First-principles data

A C interstitial defect in Ge4Se3S in #2 (atomically ordered alloy) was studied in HSE06 (remark: a lower state may be missing; this method missed its lab check), where its trap level Et − Ev (-2/0) equals 0.53 eV and its trap depth Ec − Et (-2/0) equals 0.94 eV.

Ta on Si's site in 4H-SiC in P63mc (4H polytype, charge +1, on the Si site with 4 C at 1.88 to 1.89 Å, atom: Si with 4 C at 1.88 to 1.90 Å, 3.2 Å from the defect) was studied in PBEsol ΔSCF on r²SCAN geometries (remark: such values missed their lab check; the frozen core may make Si's shifts 10 to 20% too large), where its silicon 2p core-electron binding energy minus its value at the same site in the defect-free lattice equals 0.45 eV and its ΔEB(Si 2p) relative to the perfect-crystal Si site average equals 0.47 eV.

Within r²SCAN ΔSCF, an In atom (with a share of the trapped electrons; neighbours O at 2.08, 2.11, 2.14 and 2.15 Å; nearest metal In at 2.96 Å; 1.88 Å from the defect) at an O vacancy (charge 0; the missing O was bonded to 3 In; nearest metals In at 1.7 Å, In at 1.9 Å, In at 2.0 Å, Zn at 3.1 Å and Zn at 3.4 Å) in InGaZnO4 in a low-density amorphous state at 4.75 g/cm³ (remark: not checked against measurements; a learned potential made the glass) is found to have an EB(In 3d) − ⟨EB(In 3d, defect-free film)⟩ of -0.45 eV.

CH3C(O)CHCHCHCH* → CH3C(O)CHCHCHC* + H* on Ru(0001) was studied in r²SCAN+rVV10//rev-vdW-DF2 (remark: the same calculation in rev-vdW-DF2 missed its lab check), where its forward activation barrier from the adsorbed reactant equals 0.23 eV.

Within ωB97M-V/SMD//B3LYP-D4, the first transition state in the aqueous cleavage of the Si-O bond of Si(OSi(OH)3)F2-OSi(OH)3 (a cluster model of SiO2) by HF with H3O⁺ (3 further explicit waters, etchant at 1 mol/L, its parts already together, associative path; at this point: Si-F forms and H transfer) is found to have a Si(central)–O(leaving) Wiberg index of 0.72, an intrinsic atomic orbital (IAO) charge on the Si center of 2.04 e, a net atomic charge of the leaving O from IAO population analysis of -1.01 e and a Si-F Wiberg bond order (forming bond) of 0.20.

a free-standing (101) film of 8 cation layers cut from polar orthorhombic (Pca21) ZrO2 (polar axis c, at +1.5% biaxial strain, with 1 × (OH⁻ added on the positive face and H⁺ added on the negative face) per 38 Å² cell) was studied in r²SCAN+rVV10 (remark: not checked against measurements; sensitive to the arrangement of H; the k-mesh can miss a band edge), where its ionization energy at the positive polar face equals 6.95 eV, its E_vac − E_VBM at the negative polar surface equals 5.50 eV, its EA (positive polar face) equals 3.46 eV, its E_vac − E_CBM at the negative polar face equals 2.02 eV and its calculated Eg (counting any surface states) equals 3.49 eV.

Ca on Ta's site in B-Ta2O5 in C2/c was studied in DD-RSH-CAM, where its trap level Et − Ev (-2/-1) equals 1.76 eV, its trap depth Ec − Et (-2/-1) equals 3.89 eV, its trap level Et − Ev (-3/-2) equals 2.44 eV and its trap depth Ec − Et (-3/-2) equals 3.21 eV.

Within r2SCAN, antipolar orthorhombic (Pbca) HfO2 with Zr on 25% of the cation sites, with the dopants filling adjacent cation planes in turn, normal to the polar phase's c axis (fully relaxed Hf24Zr8O64 supercell) (remark: not checked against measurements) is found to have a total energy relative to the ferroelectric orthorhombic phase (Pca21) of -14.5 meV per formula unit.